First-principles data

## amorphous SiBCN with 8% H (modelled as Si28B24N54C8H10), reaction B-C + NH3 → B-NH2 + H-C of one molecule with one B-C bond, at one 1.57 Å bond picked as typical, with the attacked B bonded to 2 N and 1 C, and the leaving C to 2 B and 2 Si at angles of 108°, 113° and 114° to the bond, with the molecule beside it, before it reacts
r²SCAN+rVV10 results
remark: the glass is a bond-switching model
B–C distance (attacked atom to leaving atom): 1.67 Å
internuclear distance r between the attacked boron and the nitrogen of the attacking molecule: 1.58 Å
distance between the N of the molecule and the transferred H: 1.06 Å
r(leaving C···transferred H): 2.92 Å